{"formula": "C₁₁H₁₃NO₄", "sg": "P1̄", "xc": "r²SCAN+rVV10", "calculated bandgap energy [eV]": 3.1}
{"formula": "CuOSbSe₂Sr", "sg": "P2₁/m", "xc": "r2SCAN", "bulk/shear modulus ratio": 2.00, "compressional wave velocity [km s⁻¹]": 3.86, "sound velocity v_T (shear mode) [km s⁻¹]": 2.11, "average acoustic velocity [km s⁻¹]": 2.36, "θ_D [K]": 253, "minimum phonon thermal conductivity [W m⁻¹ K⁻¹]": 0.59}
{"formula": "CaBeAsF", "sg": "P4/nmm", "xc": "r2SCAN", "electron effective mass in the ab plane [m_0]": 0.29, "electron effective mass along c [m_0]": 2.5}
{"formula": "C₈H₂₀Cl₃NPd", "sg": "Immm", "xc": "r²SCAN with spin–orbit coupling", "r2SCAN+SOC band gap [eV]": 1.91}